Simulation summary

Compound  Case  Functional  Remark  Result
the reaction MoO(OH)Cl2* → MoOCl2* + OH* on Mo(111)  -  harmonic transition-state theory on optB88-vdW//rev-vdW-DF2  the same calculation in rev-vdW-DF2 missed its lab check on barriers  200 °C forward rate constant, log10(k/s⁻¹) 9.3; 300 °C forward rate constant, log10(k/s⁻¹) 10.0; 400 °C forward rate constant, log10(k/s⁻¹) 10.5; log10(k_rev/s⁻¹) at 300 °C, per site at unit coverages 8.1
the reaction O2* → 2 O* on Ru(0001) precovered with 2.5 acac per nm²  1.59 nm² cell, acac: acetylacetonate  harmonic transition-state theory on RPBE//rev-vdW-DF2  an adsorbed state may be short-lived; the barrier may be far too high, as the top wasn't joined to the reactant; no saddle, as the path falls straight to the products  200 °C forward rate constant, log10(k/s⁻¹) 13.0; 300 °C forward rate constant, log10(k/s⁻¹) 13.1; 400 °C forward rate constant, log10(k/s⁻¹) 13.1
CCN* → CN* + C* on Rh(211)  -  harmonic transition-state theory on RPBE//rev-vdW-DF2  -  200 °C forward rate constant, log10(k/s⁻¹) 4.0; 300 °C forward rate constant, log10(k/s⁻¹) 5.5; 400 °C forward rate constant, log10(k/s⁻¹) 6.6; log10(k_rev/s⁻¹) at 300 °C, per site at unit coverages -3.1